At the transition-state theory on ωB97M-V//r2SCAN+rVV10 level, the reaction Ru(tmm)(CO)3 → Ru(tmm)(CO)2* + CO (Ru(tmm)(CO)3 = tricarbonyl(trimethylenemethane)ruthenium) at a full inhibitor layer of butanoic acid (bound by nPrCOOH + NH2* → C4H7O2* + NH3; 4.3 per nm²), less one molecule per cell, on non-crystalline Si₃N₄ with 4.3 surface NH₂ and 4.3 surface NH per square nanometer (in-plane cell area 1.16 nm², pressure of the gas 10 Pa) (remark: not checked against measurements; its edge-sharing tetrahedra may be unusually reactive; one patch of a glass that a learned potential made; the slab has a lower form; with estimated vibrations) shows a log10 of the net rate per site in s⁻¹ at 150 °C, ignoring competing reactions of -17.1, a log10 of the net rate per site in s⁻¹ at 250 °C, ignoring competing reactions of -13.9 and a log10 of the net rate per site in s⁻¹ at 350 °C, ignoring competing reactions of -11.7.